| formula | system | theory | remark | result |
|---|---|---|---|---|
| outward diffusion of B at the ferromagnetic Ni(100) surface | 1.8 B atoms/nm², from its most stable site up to 2.15 Å deep to that on the surface | rev-vdW-DF2 + harmonic transition-state theory | not checked against measurements; a host atom moved far off its site | log₁₀ k (T = 200 °C, k in s⁻¹) 7.5; log₁₀ k (T = 300 °C, k in s⁻¹) 8.5; log₁₀ k (T = 400 °C, k in s⁻¹) 9.2 |
| glassy GeS2 | reaction Ge-S + HCl → Ge-Cl + H-S of one molecule with one Ge-S bond, single reaction site picked for a low TS: breaking bond 2.34 Å, first shell of attacked Ge 2 S, first shell of leaving S 2 Ge, angle at leaving atom 83° | transition-state theory on r2SCAN+rVV10 | not checked against measurements; a learned potential made the glass; may be several orders of magnitude too high; no tunnelling or back reaction | intrinsic rate constant at 25 °C with the molecule in place at the bond (log10 of the value in s⁻¹) 10.4; base-10 logarithm of the per-bond reaction rate in s⁻¹ under equilibrium with the gas phase (p = 1 bar, T = 25 °C) 4.2 |
| N diffusion toward the bulk at the Mo(111) surface | most weakly bound atom of a 9.7 atoms/nm² N adlayer (5 per cell), the rest remaining adsorbed, from its most stable subsurface site within 2.15 Å of the surface to its most stable site at a depth of 2.15–4.3 Å | RPBE + harmonic transition-state theory on rescaled rev-vdW-DF2 geometries and vibrations | not checked against measurements; the layer reconstructs the surface, and other reconstructions may be lower; metastable, as a structure with one of the layer's atoms under the surface lies lower; a whole plane shifted sideways, so it may depend on the slab's size; a lower minimum on the outer side makes the barrier from there higher; the saddle leads to a state with another adatom moved | log₁₀ k (T = 200 °C, k in s⁻¹) 2.0; log₁₀ k (T = 300 °C, k in s⁻¹) 3.9; log₁₀ k (T = 400 °C, k in s⁻¹) 5.3 |
| N diffusion toward the bulk at the Ru(10-11) surface | N coverage 1.5 atoms/nm², from the most stable surface site to the most stable subsurface site up to 2.15 Å deep | BEEF-vdW + harmonic transition-state theory on rescaled rev-vdW-DF2 geometries and vibrations | the same calculation in rev-vdW-DF2 missed its lab check | log₁₀ k (T = 200 °C, k in s⁻¹) -10.1; log₁₀ k (T = 300 °C, k in s⁻¹) -6.2; log₁₀ k (T = 400 °C, k in s⁻¹) -3.4 |
| amorphous Si:H at 10 at.% H concentration (cell composition H12Si108) | reaction Si-Si + CH3OH → Si-OCH3 + H-Si of one molecule with one Si-Si bond, for a typical Si–Si bond of 2.36 Å, with 4 Si neighbors on the attacked atom and 4 on the leaving atom, whose other bonds make angles of 88°, 102° and 111° with this bond | transition-state theory on r2SCAN+rVV10 | not checked against measurements; a learned potential made the glass; may be several orders of magnitude too high; the highest of 3 saddles; no tunnelling or back reaction | intrinsic rate constant at 25 °C with the molecule in place at the bond (log10 of the value in s⁻¹) -36.5 |
| out-diffusion of S toward the Si-terminated hexagonal MoSi2(10-11) surface | from the preferred subsurface site in the top 2.15 Å to the preferred adsorption site, at 1.4 S atoms per nm² | RPBE + harmonic transition-state theory on rescaled rev-vdW-DF2 geometries and vibrations | not checked against measurements; a host atom moved far off its site; metastable, as a structure with a displaced host atom lies over 1 eV lower; a lower minimum on the inner side makes the barrier from there higher; the saddle leads to a state with a displaced host atom | log₁₀ k (T = 200 °C, k in s⁻¹) 12.4; log₁₀ k (T = 300 °C, k in s⁻¹) 12.4; log₁₀ k (T = 400 °C, k in s⁻¹) 12.5 |
| glassy GeSe | reaction Ge-Se + NH3 → Ge-NH2 + H-Se of one molecule with one Ge-Se bond, cleavage of one 2.43 Å bond selected for a low-lying TS, attacked Ge coordinated to 2 Se and 2 Ge, departing Se to 2 Ge, bond angle 94° at that Se | transition-state theory on r2SCAN+rVV10 | not checked against measurements; a learned potential made the glass; may be several orders of magnitude too high; the highest of 2 saddles; no tunnelling or back reaction | intrinsic rate constant at 25 °C with the molecule in place at the bond (log10 of the value in s⁻¹) -8.9; base-10 logarithm of the per-bond reaction rate in s⁻¹ under equilibrium with the gas phase (p = 1 bar, T = 25 °C) -11.5 |
| outward diffusion of B at the Si/Ti-terminated C54-TiSi2(131) surface | a < b < c axes, 1.4 B atoms/nm² coverage, out of the favoured site at most 2.15 Å below the surface into the favoured surface site | BEEF-vdW + harmonic transition-state theory on rescaled rev-vdW-DF2 geometries and vibrations | not checked against measurements; the saddle leads to a state with a displaced host atom | log₁₀ k (T = 200 °C, k in s⁻¹) 4.8; log₁₀ k (T = 300 °C, k in s⁻¹) 6.2; log₁₀ k (T = 400 °C, k in s⁻¹) 7.2 |
| amorphous LaAlO3 | reaction La-O + H2 → La-H + H-O of one molecule with one La-O bond, at one 2.64 Å bond picked as typical, with the attacked La bonded to 7 O, and the leaving O to 2 Al and 1 La at angles of 92° and 113° to the bond | transition-state theory on r2SCAN+rVV10 | not checked against measurements; a learned potential made the glass; other bonds change too; may be several orders of magnitude too high; the search is unsure in glasses with a metal; the attacked bond doesn't fully break; no tunnelling or back reaction | intrinsic rate constant at 25 °C with the molecule in place at the bond (log10 of the value in s⁻¹) -16.5; base-10 logarithm of the per-bond reaction rate in s⁻¹ under equilibrium with the gas phase (p = 1 bar, T = 25 °C) -25.9 |
| F out-diffusion at the W(100) surface | 1.2 F/nm², most stable site at 2.15–4.3 Å depth → most stable site at depth ≤ 2.15 Å | BEEF-vdW + harmonic transition-state theory on rescaled rev-vdW-DF2 geometries and vibrations | not checked against measurements | log₁₀ k (T = 200 °C, k in s⁻¹) 12.5; log₁₀ k (T = 300 °C, k in s⁻¹) 12.6; log₁₀ k (T = 400 °C, k in s⁻¹) 12.7 |
| glassy As2Se3 | reaction As-Se + HF → As-F + H-Se of one molecule with one As-Se bond, one representative site, d(As–Se) = 2.41 Å, ∠As–Se–As = 94°, attacked As bound to 3 Se, leaving Se to 2 As | transition-state theory on r2SCAN+rVV10 | not checked against measurements; a learned potential made the glass; may be several orders of magnitude too high; the highest of 2 saddles; no tunnelling or back reaction | intrinsic rate constant at 25 °C with the molecule in place at the bond (log10 of the value in s⁻¹) -10.2; base-10 logarithm of the per-bond reaction rate in s⁻¹ under equilibrium with the gas phase (p = 1 bar, T = 25 °C) -10.4 |
| N diffusion toward the bulk at the Pt(111) surface | most weakly bound N adatom at a coverage of 10.6 atoms/nm² (5 per cell), the rest remaining adsorbed, from its most stable surface site to its most stable subsurface site within 2.15 Å of the surface | BEEF-vdW + harmonic transition-state theory on rescaled rev-vdW-DF2 geometries and vibrations | not checked against measurements; metastable, as a structure with two adatoms bonded lies lower | log₁₀ k (T = 200 °C, k in s⁻¹) -2.4; log₁₀ k (T = 300 °C, k in s⁻¹) 0.3; log₁₀ k (T = 400 °C, k in s⁻¹) 2.2 |
| glassy La2Si2O7 | reaction Si-O + CH3OH → Si-OCH3 + H-O of one molecule with one Si-O bond, at one 1.62 Å bond of the attacked SiO4 unit, selected for low transition-state energy, the leaving O bound to 1 Si and 2 La at 85° and 125° from the bond | transition-state theory on r2SCAN+rVV10 | not checked against measurements; a learned potential made the glass; other bonds change too; the search is unsure in glasses with a metal; includes the molecule's move from another atom, where it may react more easily; rough, as the saddle's unstable mode wasn't resolved; no tunnelling or back reaction | intrinsic rate constant at 400 °C with the molecule in place at the bond (log10 of the value in s⁻¹) 5.2; intrinsic rate constant at 900 °C with the molecule in place at the bond (log10 of the value in s⁻¹) 8.5 |
| inward diffusion of F at the Si-terminated NiSi2(111) surface | the most weakly bound atom of an adsorbed layer of 5.9 F atoms/nm² (3 per cell), with the others left on the surface, from its most stable site up to 2.58 Å deep to that 2.58 to 5.16 Å deep | rev-vdW-DF2 + harmonic transition-state theory | not checked against measurements; a whole plane shifted sideways, so it may depend on the slab's size | log₁₀ k (T = 200 °C, k in s⁻¹) 3.0; log₁₀ k (T = 300 °C, k in s⁻¹) 4.6; log₁₀ k (T = 400 °C, k in s⁻¹) 5.8 |
| outward diffusion of S at the Al/Rh-terminated RhAl(110) surface | 1.3 S atoms/nm², from its most stable site 2.15 to 4.3 Å deep to that on the surface | RPBE + harmonic transition-state theory on rescaled rev-vdW-DF2 geometries and vibrations | not checked against measurements; metastable, as a structure with a displaced host atom lies lower; the saddle leads to a state with a displaced host atom | log₁₀ k (T = 200 °C, k in s⁻¹) 11.8; log₁₀ k (T = 300 °C, k in s⁻¹) 12.1; log₁₀ k (T = 400 °C, k in s⁻¹) 12.2 |
| N diffusion away from the bulk at the Al-terminated NiAl(100) surface | from the preferred subsurface site in the top 2.15 Å to the preferred adsorption site, at 1.5 N atoms per nm² | r2SCAN+rVV10 + harmonic transition-state theory on rescaled rev-vdW-DF2 geometries and vibrations | not checked against measurements | log₁₀ k (T = 200 °C, k in s⁻¹) 11.0; log₁₀ k (T = 300 °C, k in s⁻¹) 11.4; log₁₀ k (T = 400 °C, k in s⁻¹) 11.6 |
| amorphous SiO2 with one OH group to six Si (modelled as Si36O75H6) | reaction Si-O + H2S → Si-SH + H-O of one molecule with one Si-O bond, at one 1.61 Å bond picked for a low product, with the attacked Si bonded to 4 O, and the leaving O to 2 Si at an angle of 141° to the bond | transition-state theory on r2SCAN+rVV10 | not checked against measurements; the glass is a bond-switching model; may be several orders of magnitude too high; no tunnelling or back reaction | intrinsic rate constant at 25 °C with the molecule in place at the bond (log10 of the value in s⁻¹) -18.0; base-10 logarithm of the per-bond reaction rate in s⁻¹ under equilibrium with the gas phase (p = 1 bar, T = 25 °C) -21.5 |
| outward diffusion of B at the Nb(110) surface | 1.6 B atoms/nm², from its most stable site up to 2.15 Å deep to that on the surface | rev-vdW-DF2 + harmonic transition-state theory | not checked against measurements | log₁₀ k (T = 200 °C, k in s⁻¹) 3.2; log₁₀ k (T = 300 °C, k in s⁻¹) 5.0; log₁₀ k (T = 400 °C, k in s⁻¹) 6.2 |
| F in-diffusion at Sc-terminated ScSi(010) | axes c < a < b, the most weakly bound atom of an adsorbed layer of 10.3 F atoms/nm² (6 per cell), with the others left on the surface, from its most stable site up to 2.15 Å deep to that 2.15 to 4.3 Å deep | RPBE + harmonic transition-state theory on rescaled rev-vdW-DF2 geometries and vibrations | not checked against measurements; metastable, as a structure with another adatom moved lies lower; a whole plane shifted sideways, so it may depend on the slab's size; a lower minimum on the outer side makes the barrier from there higher; the saddle leads to a state with a displaced host atom; the saddle leads to a state with another adatom moved | log₁₀ k (T = 200 °C, k in s⁻¹) 0.7; log₁₀ k (T = 300 °C, k in s⁻¹) 2.8; log₁₀ k (T = 400 °C, k in s⁻¹) 4.2 |
| B-doped silica glass with B/Si = 4/15 (simulated as Si30B8O72) | reaction B-O + H2 → B-H + H-O of one molecule with one B-O bond, for cleavage of one typical 1.37 Å bond between the B under attack (bound to 3 O) and the departing O (bound to 1 B and 1 Si, bond angle 118°) | transition-state theory on r2SCAN+rVV10 | not checked against measurements; the glass is a bond-switching model; may be several orders of magnitude too high; the attacked bond doesn't fully break; no tunnelling or back reaction | intrinsic rate constant at 25 °C with the molecule in place at the bond (log10 of the value in s⁻¹) -13.8; base-10 logarithm of the per-bond reaction rate in s⁻¹ under equilibrium with the gas phase (p = 1 bar, T = 25 °C) -30.1 |
| glassy HfSiO4 | reaction Hf-O + H2S → Hf-SH + H-O of one molecule with one Hf-O bond, one bond selected for low E_TS, r = 2.09 Å, CN(attacked Hf) = 6 O, CN(leaving O) = 3 Hf, θ(Hf–O–Hf) = 97° and 151° relative to the bond | transition-state theory on r2SCAN+rVV10 | not checked against measurements; a learned potential made the glass; other bonds change too; may be several orders of magnitude too high; the search is unsure in glasses with a metal; the attacked bond doesn't fully break; no tunnelling or back reaction | intrinsic rate constant at 25 °C with the molecule in place at the bond (log10 of the value in s⁻¹) 0.6; base-10 logarithm of the per-bond reaction rate in s⁻¹ under equilibrium with the gas phase (p = 1 bar, T = 25 °C) 0.6 |
| organosilicate glass (SiCOH) with 25% of its bridges as Si-CH2-Si (Si32C16O48H32 model) | reaction Si-O + H2S → Si-SH + H-O of one molecule with one Si-O bond, for one 1.63 Å Si–O bond selected for low transition-state energy, attacked Si coordinated by 3 O and 1 C, leaving O by 2 Si, Si–O–Si angle 138° | transition-state theory on r2SCAN+rVV10 | not checked against measurements; the glass is a bond-switching model; may be several orders of magnitude too high; rough, as the saddle's unstable mode wasn't resolved; no tunnelling or back reaction | intrinsic rate constant at 25 °C with the molecule in place at the bond (log10 of the value in s⁻¹) -22.8; base-10 logarithm of the per-bond reaction rate in s⁻¹ under equilibrium with the gas phase (p = 1 bar, T = 25 °C) -23.1 |
| F diffusion away from the bulk at the Si-terminated ZrSi2(021) surface | axes c < a < b, the most weakly bound atom of an adsorbed layer of 9.8 F atoms/nm² (6 per cell), with the others left on the surface, from its most stable site up to 2.58 Å deep to that on the surface | BEEF-vdW + harmonic transition-state theory on rescaled rev-vdW-DF2 geometries and vibrations | not checked against measurements; metastable, as a structure with a displaced host atom lies lower; a whole plane shifted sideways, so it may depend on the slab's size; a lower minimum on the inner side makes the barrier from there higher; the saddle leads to a state with another adatom moved | log₁₀ k (T = 200 °C, k in s⁻¹) -0.1; log₁₀ k (T = 300 °C, k in s⁻¹) 2.2; log₁₀ k (T = 400 °C, k in s⁻¹) 3.7 |
| inward diffusion of N on ferromagnetic Co (0001) | most weakly bound N adatom at a coverage of 10.5 atoms/nm² (5 per cell), the rest remaining adsorbed, from its most stable surface site to its most stable subsurface site within 2.15 Å of the surface | BEEF-vdW + harmonic transition-state theory on rescaled rev-vdW-DF2 geometries and vibrations | not checked against measurements; a lower route may have been missed | log₁₀ k (T = 200 °C, k in s⁻¹) 3.9; log₁₀ k (T = 300 °C, k in s⁻¹) 5.4; log₁₀ k (T = 400 °C, k in s⁻¹) 6.6 |
| C diffusion away from the bulk at the Al-terminated Al3Ta(110) surface | 1.4 C/nm², most stable site at 2.15–5 Å depth → most stable site at depth ≤ 2.15 Å | BEEF-vdW + harmonic transition-state theory on rescaled rev-vdW-DF2 geometries and vibrations | not checked against measurements; a whole plane shifted sideways, so it may depend on the slab's size; a lower route may have been missed | log₁₀ k (T = 200 °C, k in s⁻¹) -9.6; log₁₀ k (T = 300 °C, k in s⁻¹) -5.6; log₁₀ k (T = 400 °C, k in s⁻¹) -2.8 |
| out-diffusion of carbon at the stepped (211) surface of rhodium | from the preferred subsurface site in the top 2.15 Å to the preferred adsorption site, at 1.4 C atoms per nm² | BEEF-vdW + harmonic transition-state theory on rescaled rev-vdW-DF2 geometries and vibrations | the same calculation in rev-vdW-DF2 missed its lab check | log₁₀ k (T = 200 °C, k in s⁻¹) 4.9; log₁₀ k (T = 300 °C, k in s⁻¹) 6.3; log₁₀ k (T = 400 °C, k in s⁻¹) 7.3 |
| outward diffusion of F at the Ni/Si-terminated NiSi(111) surface | axes b < a < c, the most weakly bound atom of an adsorbed layer of 5.2 F atoms/nm² (4 per cell), with the others left on the surface, from its most stable site up to 2.15 Å deep to that on the surface | RPBE + harmonic transition-state theory on rescaled rev-vdW-DF2 geometries and vibrations | not checked against measurements; metastable, as a structure with another adatom moved lies lower; a whole plane shifted sideways, so it may depend on the slab's size; the saddle leads to a state with another adatom moved | log₁₀ k (T = 200 °C, k in s⁻¹) 10.7; log₁₀ k (T = 300 °C, k in s⁻¹) 11.1; log₁₀ k (T = 400 °C, k in s⁻¹) 11.4 |
| a-SiC:H (42 at.% H, Si40C44H60) | reaction Si-C + H2S → Si-SH + H-C of one molecule with one Si-C bond, for cleavage of one typical Si–C bond of length 1.9 Å, Si center bound to 4 C, departing C bound to 2 H and 2 Si, angles at C of 106°, 108° and 109° to the bond | transition-state theory on r2SCAN+rVV10 | not checked against measurements; the glass is a bond-switching model; other bonds change too; may be several orders of magnitude too high; the highest of 2 saddles; rough, as the saddle's unstable mode wasn't resolved; no tunnelling or back reaction | intrinsic rate constant at 25 °C with the molecule in place at the bond (log10 of the value in s⁻¹) -39.6; base-10 logarithm of the per-bond reaction rate in s⁻¹ under equilibrium with the gas phase (p = 1 bar, T = 25 °C) -57.4 |
| glassy CaMgSi2O6 | reaction Ca-O + HF → Ca-F + H-O of one molecule with one Ca-O bond, one 2.36-Å bond chosen as typical, the Ca under attack bonded to 6 O, the departing O to 1 Si, 1 Mg and 1 Ca at 104° and 129° to that bond | transition-state theory on r2SCAN+rVV10 | not checked against measurements; a learned potential made the glass; other bonds change too; may be several orders of magnitude too high; the search is unsure in glasses with a metal; rough, as the saddle's unstable mode wasn't resolved; the attacked bond doesn't fully break; no tunnelling or back reaction | intrinsic rate constant at 25 °C with the molecule in place at the bond (log10 of the value in s⁻¹) -1.6; base-10 logarithm of the per-bond reaction rate in s⁻¹ under equilibrium with the gas phase (p = 1 bar, T = 25 °C) -1.6 |
| amorphous silicon oxycarbide with 9% C and no H (modelled as Si42C10O64) | reaction Si-C + CH3OH → Si-OCH3 + H-C of one molecule with one Si-C bond, at one 1.94 Å bond picked for a low transition state, with the attacked Si bonded to 3 O and 1 C, and the leaving C to 4 Si at angles of 106°, 110° and 114° to the bond | transition-state theory on r2SCAN+rVV10 | not checked against measurements; the glass is a bond-switching model; may be several orders of magnitude too high; no tunnelling or back reaction | intrinsic rate constant at 25 °C with the molecule in place at the bond (log10 of the value in s⁻¹) -5.1; base-10 logarithm of the per-bond reaction rate in s⁻¹ under equilibrium with the gas phase (p = 1 bar, T = 25 °C) -5.1 |
| N migration (inward) at tetragonal WSi2(112) (Si termination) | most weakly bound N adatom at a coverage of 9.7 atoms/nm² (8 per cell), the rest remaining adsorbed, from its most stable surface site to its most stable subsurface site within 2.15 Å of the surface | r2SCAN+rVV10 + harmonic transition-state theory on rescaled rev-vdW-DF2 geometries and vibrations | not checked against measurements; the layer reconstructs the surface, and other reconstructions may be lower; metastable, as a structure with one of the layer's atoms under the surface lies lower; the highest saddle may be that of a move along the surface | log₁₀ k (T = 200 °C, k in s⁻¹) -2.0; log₁₀ k (T = 300 °C, k in s⁻¹) 0.6; log₁₀ k (T = 400 °C, k in s⁻¹) 2.5 |
| amorphous WO3 | reaction W-O + H2S → W-SH + H-O of one molecule with one W-O bond, at one 1.7 Å bond picked for a low product, with the attacked W bonded to 4 O, and the leaving O to 1 W | transition-state theory on r2SCAN+rVV10 | not checked against measurements; a learned potential made the glass; other bonds change too; its cells are open ones, with large voids; the search is unsure in glasses with a metal; the attacked bond doesn't fully break; no tunnelling or back reaction | intrinsic rate constant at 400 °C with the molecule in place at the bond (log10 of the value in s⁻¹) 7.5; base-10 logarithm of the per-bond reaction rate in s⁻¹ under equilibrium with the gas phase (p = 1 bar, T = 400 °C) 1.9; intrinsic rate constant at 900 °C with the molecule in place at the bond (log10 of the value in s⁻¹) 9.6; base-10 logarithm of the per-bond reaction rate in s⁻¹ under equilibrium with the gas phase (p = 1 bar, T = 900 °C) 3.6 |